{"formula": "2H-MoS2", "sg": "P63/mmc", "case": "F on S's site next to O on S's site, 2H polytype, at the measured lattice, charge -1, Cs symmetry", "xc": "PBEsol", "mean O–Mo distance (defect O to 3 Mo neighbours) [Å]": 2.038, "mean F–Mo distance (defect F to 2 Mo neighbours) [Å]": 2.129}